m-hafnia, F$_{\mathrm{O}}$-Nb$_{\mathrm{Hf}}$, lowest-energy structure taken separately for each charge by DD-r²SCAN (remark: the supercell may bias an open shell's anisotropy; not checked against measurements) → algebraically smallest eigenvalue of P$_{ij}$, the elastic dipole tensor, in the 0 charge state (positive if the crystal expands) -0.1 eV, intermediate eigenvalue of the elastic dipole tensor in charge state 0 (positive for lattice expansion) 2.7 eV, maximum eigenvalue of the elastic dipole tensor P$_{ij}$ for q = 0 (positive = expansive) 5.4 eV
MgZn3Se4 [P-43m], Pt on Mg's site, an ordered alloy, with the pure elements as reservoirs by r²SCAN with HSE06 band edges (remark: not checked against measurements) → formation energy with the Fermi level at midgap 4.14 eV, stable charge state q at midgap E$_{F}$ 0.00 e
bare bixbyite Y2O3(111), reaction Y(OCH3)* + CH3OH(g) → Y(OCH3)2* + H* (on O) at a top Y atom (originally bonded to 5 O), 1.94 nm² cell by ωB97M-V//r²SCAN+rVV10 (remark: not checked against measurements; a state may be metastable) → reaction energy of ligand uptake -1.79 eV
iridium [Fm$\bar{3}$m, #225], W impurity on the (111) surface, W dopant occupying a step-edge Ir lattice site, one dopant per 8.1 Å step length, non-reconstructed (332) vicinal slab, 12.5 Å terraces, close-packed B-step with a triangular microfacet by RPBE on rescaled PBEsol geometries → W site moment, m(W) 0.0 μB
AlN [P63mc], interstitial C at the threading edge (a-type) dislocation, Burgers vector 1/3⟨11-20⟩, line along [0001], glide plane (1-100), core structure: 4 ring, one defect per 10.0 Å of line by r2SCAN → d$_{min}$(C–X) in bulk, X = any neighboring atom, charge state 0 1.31 angstrom, Löwdin partial charge of C in the bulk for the 0 charge state -0.50 e, Hirshfeld magnetic moment of C in the bulk in charge state 0 0.67 μB, bulk defect relaxation volume (q = 0) 13.1 Å3
amorphous oxide with a metal composition of In:Ga:Zn = 1:4:1, O atom (bonded to 1 In and 2 Ga; 3.76 Å from the defect) at an O vacancy (charge +2; the missing O was bonded to 1 In and 2 Ga; nearest metals In at 1.8 Å, Ga at 2.2 Å, Ga at 2.5 Å, In at 3.2 Å and Ga at 3.5 Å) by r2SCAN (remark: not checked against measurements; a learned potential made the glass; includes a lasting rearrangement of the glass; without the cell's charged background, about 0.2 eV higher per unit of positive charge; with the core hole its sign may differ) → O 1s XPS binding energy shift (initial-state approximation) referenced to the mean of all O sites in the defect-free film 0.10 eV, initial-state ΔBE(O 1s) vs. the same atom without the defect -0.37 eV
p(2×2) asymmetric-dimer model of clean Ge(100), one impact of a neutral 15 eV Ar atom, normally incident, offset 0.1 Å from the centre of the widest interatomic gap at the top, straight-line path 1.88 Å from one Ge 1.6 Å below the top and 0.26 Å from a second Ge 3.0 Å below the top, T$_{s}$ = 0 K, depth positive into the host from its highest atom, negative above by r²SCAN molecular dynamics (remark: one trajectory, not a mean) → projectile kinetic energy E$_{k}$ at time 1.3 fs 15.03 eV, projectile kinetic energy E$_{k}$ at time 8.9 fs 15.01 eV, projectile kinetic energy E$_{k}$ at time 16.6 fs 14.83 eV, projectile kinetic energy E$_{k}$ at time 24.3 fs 14.12 eV, projectile kinetic energy E$_{k}$ at time 32.4 fs 11.79 eV, projectile kinetic energy E$_{k}$ at time 41.9 fs 6.10 eV
a-GaZnO (Ga:Zn = 1:1), Zn atom (with a share of the trapped electrons; neighbours O at 1.89, 1.93 and 2.18 Å; nearest metal Ga at 2.40 Å; 4.86 Å from the defect) at interstitial H (charge -1; as a hydroxyl; nearest metals Zn at 2.4 Å, Ga at 2.4 Å, Zn at 2.4 Å, Zn at 2.6 Å and Ga at 3.2 Å) by r2SCAN (remark: not checked against measurements; a learned potential made the glass; metals trap two of the electrons; includes a lasting rearrangement of the glass; without the cell's charged background, about 0.2 eV higher per unit of positive charge; with the core hole its sign may differ) → Zn 1s XPS binding energy shift (initial-state approximation) referenced to the mean of all Zn sites in the defect-free film 0.36 eV, initial-state ΔBE(Zn 1s) vs. the same atom without the defect 0.32 eV